{"compound": "hydrogenated amorphous silicon carbonitride (SiCN:H) with 39% H (modelled as Si36N22C28H54)", "system": "reaction Si-CH3 + HF → Si-F + CH4 of one molecule with one Si-CH3 bond, at one 1.86 Å bond picked as typical, with the attacked Si bonded to 3 N and 1 C, and the leaving C to 3 H and 1 Si at angles of 109°, 112° and 113° to the bond", "method": "PBE0-D3(BJ) on r2SCAN+rVV10 geometries", "remark": "the glass is a bond-switching model", "calculated HOMO–LUMO gap at Γ of the initial molecule-free cell [eV]": 5.49, "calculated zone-centre energy gap of the cell before the neighbouring molecule reacts [eV]": 5.58, "calculated Γ-point band gap of the cell at the transition state [eV]": 5.44, "calculated Γ-point band gap of the product supercell [eV]": 5.55}